Calculated properties

monoclinic C12H10Br2O6 (space group No. 14) by r2SCAN+rVV10 => ΔE(VB1–VB2) 0.00 eV
hexagonal LaNdCl6 (space group No. 174) by r2SCAN+rVV10 => ΔE(VB1–VB2) 0.00 eV
monoclinic BaSrCa2Se4 (space group No. 10) by r2SCAN+rVV10 => ΔE(VB1–VB2) 0.01 eV
CsPO2F2 (space group Pnma) by r²SCAN => ΔE(VB1–VB2) 0.00 eV
Cu8SiS6 (space group Pmn21) by r²SCAN => ΔE(VB1–VB2) 0.11 eV
monoclinic C8H4BrN2OTl (space group No. 14) by r2SCAN+rVV10 => ΔE(VB1–VB2) 0.00 eV
monoclinic KCu3Se2 (space group No. 12) by r²SCAN => ΔE(VB1–VB2) 0.00 eV
Ruddlesden–Popper Ba3Sn2O7 by r²SCAN => ΔE(VB1–VB2) 0.00 eV
triclinic C14H12AgN3O5 (space group No. 2) by r2SCAN+rVV10 => ΔE(VB1–VB2) 0.00 eV
Cu2HfSeS2 (space group C2/m) by r²SCAN => ΔE(VB1–VB2) 0.01 eV
triclinic C13H11Br2NO (space group No. 2) by r2SCAN+rVV10 => ΔE(VB1–VB2) 0.06 eV
monoclinic Cs2UO2Se2 (space group No. 12) by r2SCAN+rVV10 => ΔE(VB1–VB2) 0.05 eV
trigonal BiInS2 (space group No. 156) by r2SCAN+rVV10 => ΔE(VB1–VB2) 1.26 eV
rhombohedral Na3Tl3CaBr8 (space group No. 166) by r2SCAN+rVV10 => ΔE(VB1–VB2) 0.38 eV
tetragonal La2MgN2I2 (space group No. 139) by r2SCAN+rVV10 => ΔE(VB1–VB2) 0.92 eV
tetragonal Cd2SbBr (space group No. 122) by r2SCAN+rVV10 => ΔE(VB1–VB2) 0.00 eV